formula, system, theory, remark, result
α-cristobalite SiO2(101) surface with 4.9 single silanols/nm², "etch step (*O)3Hf(OH) + HF(g) + H2O(g) → (*O)3HfF + H2O(g) + H2O(g) (HF replacing OH, with H2O as the proton's relay; Hf in place of the reacting Si atom), 1.63 nm² cell", transition-state theory on HSE06-D3(BJ)//r2SCAN+rVV10 with a ωB97M-V cluster correction, r2SCAN+rVV10 missed its lab check on barriers; a barrierless path may exist; the products lie above the transition state; the saddle may be that of another motion, "log10 of the rate constant of crossing the barrier in s⁻¹ (from an intermediate, 25 °C) 2.1; log10 of the rate constant of crossing the barrier in s⁻¹ (from an intermediate, 250 °C) 7.1; log10 of the rate constant of crossing the barrier in s⁻¹ (from an intermediate, 600 °C) 9.8"
"(001)-(2×1) surface of Si with a Ge surface layer one atom thick, clean away from the reaction site", "reaction SiHCl2* → SiHCl* + Cl* (decomposition of an adsorbed fragment; the group's Cl moves to a surface Ge atom that is three or more bonds from its site, and its Si atom bonds to a surface Ge atom that is two bonds from its site) at the two atoms of one dimer (Ge-SiHCl2 and Ge-H), 2.36 nm² cell", transition-state theory on RPBE//r2SCAN+rVV10, "r2SCAN+rVV10 missed its lab check on barriers; a state with two lone dangling bonds may have a lower, spin-polarized form", "log₁₀ of the first-order rate constant for barrier crossing at 400 °C, in s⁻¹ 4.2; log₁₀ of the first-order rate constant for barrier crossing at 600 °C, in s⁻¹ 6.0; log₁₀ of the first-order rate constant for barrier crossing at 800 °C, in s⁻¹ 7.2; log₁₀ of the first-order rate constant for barrier crossing at 1000 °C, in s⁻¹ 8.0"
H-covered Si(001)-2×1, "reaction GaCl3(g) + H* → GaCl2* + HCl(g) (exchange with a surface group; the two bonds swap partners) at a surface Si atom, 2.36 nm² cell", transition-state theory on r2SCAN+rVV10, not checked against measurements, "log10 k (s⁻¹) for barrier crossing from the adsorbed state, 800 °C 7.8; log10 k (s⁻¹) for barrier crossing from the adsorbed state, 1000 °C 8.6"
"GaN(10-10), with one NH2 on each top Ga and one H on each top N", "reaction N-H* + Hf(NMe2)4 → N-Hf(NMe2)3* + HNMe2 (first ligand exchange), 0.99 nm² cell", transition-state theory on ωB97M-V//r2SCAN+rVV10, r2SCAN+rVV10 missed its lab check on barriers, "log10 k (s⁻¹) for barrier crossing from the adsorbed state, 100 °C 4.2; log10 k (s⁻¹) for barrier crossing from the adsorbed state, 200 °C 5.8; log10 k (s⁻¹) for barrier crossing from the adsorbed state, 300 °C 6.9; log10 k (s⁻¹) for barrier crossing from the adsorbed state, 400 °C 7.7"
clean Ge(001)-(2×1) surface, "reaction BH3(g) → BH2* + H* (dissociative adsorption; BH2 goes to the Sn atom and H to the Ge atom) at the two atoms of one dimer (bare Ge and bare Sn), 2.56 nm² cell", transition-state theory on r2SCAN+rVV10, this method missed its lab check on barriers; the adsorbed state is at another site, "log10 k (s⁻¹) for barrier crossing from the adsorbed state, 300 °C 8.9; log10 k (s⁻¹) for barrier crossing from the adsorbed state, 400 °C 9.5; log10 k (s⁻¹) for barrier crossing from the adsorbed state, 500 °C 10.0"
bare monoclinic HfO2(-111), "etch step *Hf + *OH + HBr(g) → *Hf-Br + H2O(g) (HBr turning OH into H2O; once the site has reacted with 1 HBr), 1.31 nm² cell", transition-state theory on HSE06-D3(BJ)//r2SCAN+rVV10, not checked against measurements; the products lie above the transition state, "log10 k (k in s⁻¹) at 25 °C, starting from the adsorbed state 10.5; log10 k (k in s⁻¹) at 250 °C, starting from the adsorbed state 11.3; log10 k (k in s⁻¹) at 600 °C, starting from the adsorbed state 11.7"
clean GaSb (110) facet, "reaction P (adatom) + Sb (top layer) → P (top layer) + Sb (adatom) (an adatom's exchange into the top layer), 1.58 nm² cell", transition-state theory on HSE06-D3(BJ)//r2SCAN+rVV10, not checked against measurements; a lower path may exist, "log₁₀ of the first-order rate constant for barrier crossing at 400 °C, in s⁻¹ 8.8; log₁₀ of the first-order rate constant for barrier crossing at 550 °C, in s⁻¹ 9.5; log₁₀ of the first-order rate constant for barrier crossing at 700 °C, in s⁻¹ 10.0"
Ir(111) with 8.8 O per nm² on its terrace, "etch step *IrO + *O → IrO2(g) (the Ir is an adatom, and takes O from the terrace), 1.02 nm² cell", transition-state theory on r2SCAN+rVV10, not checked against measurements; a higher saddle may lie on the way; the products lie above the transition state, log10 of the barrier-crossing rate constant in s⁻¹ at 25 °C 6.9; log10 of the barrier-crossing rate constant in s⁻¹ at 250 °C 9.4; log10 of the barrier-crossing rate constant in s⁻¹ at 600 °C 10.8
clean Si(001)-2×1, "reaction GeH4(g) → GeH3* + H* (dissociative adsorption; GeH3 goes to the C atom and H to the Si atom) at the two atoms of one dimer (bare Si and bare C), 2.36 nm² cell", transition-state theory on HSE06-D3(BJ)//r2SCAN+rVV10, r2SCAN+rVV10 missed its lab check on barriers, "log10 k (s⁻¹) for barrier crossing from the adsorbed state, 800 °C 10.1; log10 k (s⁻¹) for barrier crossing from the adsorbed state, 1000 °C 10.3"
Cu(100) with 3.9 F/nm² on the terrace, "etch step *CuF + *F → CuF2(g) (the Cu is an adatom, and takes F from the terrace), 1.01 nm² cell", transition-state theory on r2SCAN+rVV10, not checked against measurements; a higher saddle may lie on the way; the products lie above the transition state, log10 of the barrier-crossing rate constant in s⁻¹ at 25 °C 9.2; log10 of the barrier-crossing rate constant in s⁻¹ at 250 °C 10.8; log10 of the barrier-crossing rate constant in s⁻¹ at 600 °C 11.6
otherwise H-covered Ge(110), "reaction PH2C(CH3)3(g) → PHC(CH3)3* + H* (dissociative adsorption) at two bonded surface atoms (bare Ge and bare Ge), 1.36 nm² cell", transition-state theory on HSE06-D3(BJ)//r2SCAN+rVV10 with a ωB97M-V cluster correction, r2SCAN+rVV10 missed its lab check on barriers, "log10 k (s⁻¹) for barrier crossing from the adsorbed state, 300 °C 1.7; log10 k (s⁻¹) for barrier crossing from the adsorbed state, 400 °C 3.4; log10 k (s⁻¹) for barrier crossing from the adsorbed state, 500 °C 4.6"
β-Si3N4(0001) with mixed NH2 (6.0 per nm²) and NH (6.0 per nm²) termination, "reaction N-H* + Hf(NEt2)4 → N-Hf(NEt2)3* + HNEt2 (first ligand exchange), 1.50 nm² cell", transition-state theory on r2SCAN+rVV10, this method missed its lab check on barriers, "log10 k (s⁻¹) for barrier crossing from the adsorbed state, 100 °C -2.0; log10 k (s⁻¹) for barrier crossing from the adsorbed state, 200 °C 1.1; log10 k (s⁻¹) for barrier crossing from the adsorbed state, 300 °C 3.1; log10 k (s⁻¹) for barrier crossing from the adsorbed state, 400 °C 4.5"
"Rh(111) surface, no adsorbates or surface termination groups", "reaction NMe2* → MeN=CH2* + H* (ligand's decomposition on a metal; following HNMe2 → NMe2* + H), 0.99 nm² cell", transition-state theory on RPBE//r2SCAN+rVV10, its electronic state is in doubt; r2SCAN+rVV10's magnetism here may be an artefact, "log₁₀ of the first-order rate constant for barrier crossing at 100 °C, in s⁻¹ 7.1; log₁₀ of the first-order rate constant for barrier crossing at 200 °C, in s⁻¹ 8.3; log₁₀ of the first-order rate constant for barrier crossing at 300 °C, in s⁻¹ 9.1; log₁₀ of the first-order rate constant for barrier crossing at 400 °C, in s⁻¹ 9.7"
otherwise clean GaAs(111)A-2×2, "reaction C2H5* → H* + C2H4(g) (β-hydride elimination; the group's β H atom goes to a surface Ga atom that is two bonds from its site) at two bonded surface atoms (Ga-C2H5 and bare As), 1.66 nm² cell", transition-state theory on rev-vdW-DF2//r2SCAN+rVV10, not checked against measurements, "log₁₀ of the first-order rate constant for barrier crossing at 400 °C, in s⁻¹ 1.6; log₁₀ of the first-order rate constant for barrier crossing at 550 °C, in s⁻¹ 3.6; log₁₀ of the first-order rate constant for barrier crossing at 700 °C, in s⁻¹ 5.1"
clean Si(001)-(2×1) surface, "reaction N (adatom) + Si (top layer) → N (top layer) + Si (adatom) (an adatom's exchange into the top layer), 2.36 nm² cell", transition-state theory on rev-vdW-DF2//r2SCAN+rVV10, not checked against measurements; a bare dimer is flat rather than buckled in some state; its electronic state is in doubt, "log₁₀ of the first-order rate constant for barrier crossing at 400 °C, in s⁻¹ 6.7; log₁₀ of the first-order rate constant for barrier crossing at 600 °C, in s⁻¹ 8.2; log₁₀ of the first-order rate constant for barrier crossing at 800 °C, in s⁻¹ 9.1; log₁₀ of the first-order rate constant for barrier crossing at 1000 °C, in s⁻¹ 9.7"
hydroxylated alpha-Al2O3 (0001) surface with 15.3 bridging OH groups per square nanometre, "reaction O-H* + O-Hf(OH)3* → (O)2Hf(OH)2* + H2O (condensation; following O-H* + HfCl4 → O-HfCl3* + HCl and then O-HfCl3* + H2O → O-HfCl2(OH)* + HCl and then O-HfCl2(OH)* + H2O → O-HfCl(OH)2* + HCl and then O-HfCl(OH)2* + H2O → O-Hf(OH)3* + HCl; the grafted Hf is bonded to one O and two OH of the surface), 1.37 nm² cell", transition-state theory on r2SCAN+rVV10, not checked against measurements; the products lie above the transition state, "log₁₀ of the first-order rate constant for barrier crossing at 100 °C, in s⁻¹ 5.6; log₁₀ of the first-order rate constant for barrier crossing at 200 °C, in s⁻¹ 7.1; log₁₀ of the first-order rate constant for barrier crossing at 300 °C, in s⁻¹ 8.2; log₁₀ of the first-order rate constant for barrier crossing at 400 °C, in s⁻¹ 8.9"
amorphous InGaZnO4 with 6.9 OH per nm², "reaction O-H* + O-SiH(NMe2)2* → (O)2SiH(NMe2)* + HNMe2 (later ligand exchange; following O-H* + SiH(NMe2)3 → O-SiH(NMe2)2* + HNMe2; the grafted Si is bonded to one O of the surface), 1.16 nm² cell", transition-state theory on rev-vdW-DF2//r2SCAN+rVV10, r2SCAN+rVV10 missed its lab check on barriers; may be largely strain; one patch of a glass that a learned potential made, "log₁₀ of the first-order rate constant for barrier crossing at 100 °C, in s⁻¹ -3.5; log₁₀ of the first-order rate constant for barrier crossing at 200 °C, in s⁻¹ 0.0; log₁₀ of the first-order rate constant for barrier crossing at 300 °C, in s⁻¹ 2.3; log₁₀ of the first-order rate constant for barrier crossing at 400 °C, in s⁻¹ 3.9"